First-principles data

GeTeSe in P2₁/m by HSE06+D3 -> energy of formation -0.1 eV/atom
MnGa₂ in P4/mmm by r2SCAN+rVV10 -> energy of formation -0.2 eV/atom
Mg₃In₂Se₆ in C2/m by DFT (r2SCAN) -> energy of formation -1.0 eV/atom
Co₃Ni in Pm3̄m by DFT (r2SCAN) -> energy of formation 0.0 eV/atom
BaNb₇O₉ in P4/mmm by DFT (r2SCAN) -> energy of formation -2.5 eV/atom
AgMoO₂(AsO₄) in P2₁2₁2₁ by DFT (r2SCAN) -> energy of formation -1.5 eV/atom
BiScO₄ in I4₁md by DFT (r2SCAN) -> energy of formation -2.1 eV/atom
TiGe₂O₆ in P4₂/mnm by r2SCANh -> energy of formation -2.3 eV/atom
Ce₆PaO₁₂ in R3̄ by DFT (r2SCAN) -> energy of formation -3.8 eV/atom
Ta₃V₂B₆ in Cmmm by DFT (r2SCAN) -> energy of formation -0.9 eV/atom
1T''-niobium ditelluride by vdW-DF3-opt2 -> energy of formation -0.5 eV/atom
Ti₂Sn in P6₃/mmc by rev-vdW-DF2 -> energy of formation -0.4 eV/atom
K3Mo2Br9 in P63/m by r2SCAN+U+rVV10 -> energy of formation -1.4 eV/atom
Ti₃AlC in P4/mbm, NSP calculation by DFT (r2SCAN) -> energy of formation -0.7 eV/atom
BaNdAlO₄ in I4mm by DFT (r2SCAN) -> energy of formation -3.3 eV/atom
Al₅P₃Se₃ in Pmm2 by hybrid DFT (HSE06) -> energy of formation -0.8 eV/atom
SrGaAsO in P6₃mc by DFT (r2SCAN) -> energy of formation -1.8 eV/atom
silver indium sulfide (AgInS₂) in Pna2₁ by r2SCAN+rVV10 -> energy of formation -0.6 eV/atom
hexagonal tantalum diboride by optB86b-vdW -> energy of formation -0.7 eV/atom; vs observed: formation enthalpy -52 kcal/mol (hexagonal)
CuGa₂AsTe₂ in I4̄m2 by hybrid DFT (HSE06) -> energy of formation -0.4 eV/atom
Pd₇Se₂ in P2₁/c by DFT-PBEsol -> energy of formation -0.2 eV/atom
KAlF4 in P4/mbm by r2SCAN+rVV10 -> energy of formation -3.7 eV/atom
Sc₃Ni₄Ge₄ in Immm by r2SCAN+rVV10 -> energy of formation -0.8 eV/atom
barium orthovanadate (Ba₃V₂O₈) in R3̄m by DFT (r2SCAN) -> energy of formation -3.1 eV/atom